Computed values

## AlFe₆Ga [P4/mmm]
r²SCAN+SOC results
magnetic moment: 1.81 Bohr magnetons per atom

## BaAgCuSe2 [Cmme]
TM results
formation energy per atom: -0.85 eV/atom

## Hg₃Se₅Zn₂ [Cm], +1% uniaxial strain along [100]
DFT-r2SCAN results
maximum first-shell Hg–neighbour separation r_max: 2.683 angstrom
average strain perpendicular to the loading direction: -0.307 %

## MoO₆W₂ [P3̄1m]
MS-PBEl results
average DOS within approximately ±0.2 eV of the Fermi level: 0.420 states/eV per atom